Calculated properties

According to r²SCAN on r²SCAN+rVV10 geometries, a surface N atom (bonded to 3 Ga, and to Ge of the adsorbate; level with the adsorbate-free surface's top heavy atom) beside reacted GeH4 (split into GeH3 (on N) and H (on Ga)) on bare GaN(10-10) (coverage 1.01 per nm²) (remark: other products may be lower) has a ground-state Bader charge of N of -1.59 e and a Bader charge of N with the core hole (hole charge included) of -1.34 e.